{"compound": "bare Rh(111)", "system": "surface Rh atom (bonded to H and 9 Rh; level with the adsorbate-free surface's top heavy atom; one of 6 alike) beside reacted SiH3(NMe2) (split into C2H6NSi (on Rh) and 3 × H (on Rh)), coverage 1.01 per nm²", "method": "RPBE ΔSCF on r²SCAN+rVV10 geometries", "remark": "its lab check passed, but had no case like this; other products may be lower", "Rh 3d5/2 BE (vs. EF, one-point calibration to experiment) [eV]": 306.83, "Rh 3d5/2 CLS relative to the substrate component [eV]": -0.39}
{"compound": "gaseous CrCl3", "method": "PBE0-D3(BJ)", "EBS(MS = 1/2) − E(S = 3/2) [kJ mol⁻¹]": 81.0}